Simulation summary

tetragonal P42/nmc ZrO<sub>2</sub> with Mg substituting 6.25% of the cation sites and charge-compensating vacancies on 3.12% of the O sites, lattice-matched to the polar phase's (111) plane under -2% biaxial strain, own minimum-energy orientation, cation disorder from a single Zr<sub>30</sub>Mg<sub>2</sub>O<sub>62</sub> SQS by r2SCAN+rVV10 → mean Bader charge of Mg 1.77 e, mean Bader charge of Zr 2.69 e, mean Bader charge of O -1.36 e
gas-phase reaction CoCp(CO)2 + HF → CoF(CO)2 + CpH by PBE0-D3(BJ) (remark: not checked against measurements; a ground state's spin is unsure) → reaction enthalpy at 298 K 108.0 kJ/mol, reaction entropy at 298 K and 1 bar 64 J/(mol K)
gaseous BMe2(NEtMe), name: (ethylmethylamino)dimethylborane by CCSD(T)//ωB97X-D3(BJ) (remark: not checked against measurements) → adiabatic ionization energy 8.42 eV
β-silicon nitride (space group P6<sub>3</sub>/m, hexagonal), Ta substitutional on Si, charge 0, spin 1/2, about Cs symmetry, nucleus: N with 3 Si at 1.74 to 1.76 Å, 3.16 Å from the atom with the most spin by hybrid DFT (HSE06) → principal ¹⁴N hyperfine value (smallest in size) 8.83 MHz, principal ¹⁴N hyperfine value (middle in size) 8.90 MHz, principal ¹⁴N hyperfine value (largest in size) 11.4 MHz, core-polarization part of the isotropic ¹⁴N hyperfine coupling -0.44 MHz
Er-substituted GaN in the zinc blende structure, with an Er cation site fraction of 8.33%, unstressed, disorder represented by a single Ga<sub>44</sub>Er<sub>4</sub>N<sub>48</sub> quasirandom cell by DFT (r2SCAN) (remark: not checked against measurements) → energy relative to the wurtzite phase 25.1 meV per formula unit
CH<sub>2</sub>C(O)CHCC(C)CC* → CHC(O)CHCC(C)CC* + H* on Ru(10-11) by optB88-vdW//rev-vdW-DF2 (remark: the same calculation in rev-vdW-DF2 missed its lab check) → activation barrier from the adsorbed reactant 0.67 eV
Pt<sub>2</sub>Te<sub>3</sub> (space group R-3m, rhombohedral), structure optimized with r2SCAN by PBEsol + Boltzmann transport with a constant relaxation time (remark: the same calculation in r2SCAN missed its lab check on Hall coefficients for a constant mean free path; without dispersion, so weakly bound layers or chains may lie too far apart; so anisotropic that a polycrystal's value can lie far from the mean) → ordinary weak-field Hall coefficient at 295 K (negative if electron-like) (field along a) 3.62 ×10⁻¹⁰ m³/C, ordinary weak-field Hall coefficient at 295 K (negative if electron-like) (field along c) 7.38 ×10⁻¹⁰ m³/C, ordinary weak-field Hall coefficient at 295 K (negative if electron-like) (averaged over directions) 4.87 ×10⁻¹⁰ m³/C
pair of neutral Xe and Re atoms in vacuum, lowest-energy electronic solution found, head-on encounter, energy as E<sub>CM</sub> by scalar-relativistic LDA (remark: not checked against measurements; lacks spin-orbit coupling, which matters here) → distance of closest approach (at 1 eV) 2.409 Å, distance of closest approach (at 3 eV) 2.138 Å, distance of closest approach (at 10 eV) 1.841 Å, distance of closest approach (at 30 eV) 1.574 Å, distance of closest approach (at 100 eV) 1.279 Å